formula & symmetry & method & result \\
\hline
CdBeSe2 & Cc & HSE06 with spin-orbit coupling where it matters, at 300 K & density of states effective mass of holes calculated with the HSE06 hybrid functional 0.73 m0 \\
NaRhIrP & Cmcm, No. 63 & DFT (PBEsol) & incompressibility 133 GPa \\
CsTh$_2$As$_3$ & P$\bar{3}$m1, No. 164 & rev-vdW-DF2 & calculated min. direct gap 0.75 eV \\
YCu2ScTeSe3 & P3m1 & HSE06 hybrid DFT & net spin moment 0.0 μ_B/atom \\
In$_4$SnS$_8$ (stannum indium sulfide) & R3m, No. 160 & r2SCAN+rVV10 & incompressibility 59 GPa \\
Sr$_2$Ce$_2$O$_5$ & Pbam, No. 55 & r2SCAN meta-GGA & incompressibility 101 GPa \\
MgFe$_5$V$_6$O$_{24}$ & P1, No. 1 & r2SCAN+U & calculated min. direct gap 0.42 eV \\
Sr$_2$ZrSnO$_6$ & P2$_1$/c, No. 14 & r2SCAN meta-GGA & volume per atom 14 Å^3/atom \\